First-principles data

PBEsol ΔSCF on HSE06 geometries gives a C atom (bonded to 3 Si at 1.79 Å; 2.2 Å from the defect's centre; 3.9 Å into the 4H-SiC from the interface at the Si face (0001) of 4H-SiC) at a Si vacancy with added 2 H (charge -2; 3.4 Å into the 4H-SiC from the interface at the Si face (0001) of 4H-SiC) in a stack of 4H-SiC slab with SiO2-covered polar surfaces (remark: atoms' shifts narrowly missed their lab check; one small model of the interface) a C 1s XPS peak shift toward higher binding energy relative to the mean line inside defect-free 4H-SiC of -2.36 eV, an initial-state (IS) core-level shift ΔEIS of C 1s, with the mean binding energy inside defect-free 4H-SiC taken as zero of -2.23 eV and a core-hole relaxation contribution to the C 1s chemical shift vs. the defect-free 4H-SiC interior average of -0.13 eV.

HSE06 on r2SCAN geometries gives an O atom (neighbours Ga at 1.86 Å (which has 4 O), Ga at 1.89 Å (3 O), Zn at 1.98 Å (4 O); 3.09 Å from the defect) at an O vacancy holding one H (charge 0; as H on metal; the missing O was bonded to 3 Ga; nearest metals Ga at 1.8 Å, Ga at 2.1 Å, Ga at 2.3 Å, Zn at 2.8 Å and Ga at 3.1 Å) in a-In–Ga–Zn–O with cation ratio In:Ga:Zn = 1:4:1 (remark: a learned potential made the glass; this form is never the stable one in HSE06) a s-orbital spin population in the atom's PAW sphere of 0.011 electrons and an atomic p spin population (PAW sphere) of 0.043 electrons.